Simulation summary

| compound | system | functional | remark | result |
|---|---|---|---|---|
| the reaction Mo(NH3)(PF3)2* → Mo(PF3)2* + NH3* on Mo/N-terminated β-Mo2N(001) | - | harmonic transition-state theory on optB88-vdW//rev-vdW-DF2 | the same calculation in rev-vdW-DF2 missed its lab check on barriers | log10(kf/s⁻¹) at 200 °C 5.8; log10(kf/s⁻¹) at 300 °C 7.1; log10(kf/s⁻¹) at 400 °C 8.1 |
| the reaction Pt(acac)2(g) + 2 BH3(g) → Pt(s) + 2 BH2OC(CH3)(CHC(CH3)(O))(g) + H2(g) | acac: acetylacetonate | optB88-vdW//rev-vdW-DF2 | this method missed its lab check, putting depositions too far uphill | reaction energy from total electronic energies -4.96 eV; Gibbs reaction energy at 200 °C, all gases at 1 bar each -4.81 eV; Gibbs reaction energy at 300 °C, all gases at 1 bar each -4.79 eV; Gibbs reaction energy at 400 °C, all gases at 1 bar each -4.77 eV |